Calculated properties

TaNbO5 in Pmn21; RPBE (remark: doubtful: it includes the strain energy of another functional's geometry); energy of formation: -2.61 eV per atom
Pt$_3$SrBa$_2$Sb$_3$ in R32, Cd on the Sb site, substitution level 1/12; PBEsol; lattice constant a: 7.870 Å; lattice constant c: 14.05 Å; mean distance from the doped site to its 3 nearest neighbours: 2.705 Å; change in volume per atom: -0.365 %
Li2Mg2AsP in P-4m2; MS2 (remark: doubtful: it includes the strain energy of another functional's geometry); energy of mixing from LiMgP and LiMgAs in the F-43m structure: 3.881 meV/atom
TiHf$_2$S$_6$ in C2/m, atomically thin sheet, 1L nanosheet; HSE06; calculated band gap: 1.48 eV
Sc2In in P63/mmc; PBE+D2; density of states within about 0.2 eV of the Fermi level: 1.373 states/eV per atom
Hf$_2$CSi in Pmn2$_1$, (100) slab, slab thickness = 4.8 Å; PBE; work function: 3.58 eV
In2S3 in R-3c; r2SCAN+rVV10; shear modulus (Hill average): 28.09 GPa; Young's modulus (Hill average): 76.01 GPa; elastic constant C11: 135.8 GPa; elastic constant C12: 77.14 GPa; elastic constant C13: 57.81 GPa; elastic constant C33: 123.0 GPa
manganese aluminate in I4$_1$/amd, Ga on the Al site, substitution level 1/8; HSEsol; calculated widest gap near the Fermi level: 4.063 eV; calculated gap between filled and empty levels: 4.063 eV; net spin moment of the cell: 0.000 μB; largest spin moment on one atom: 4.026 μB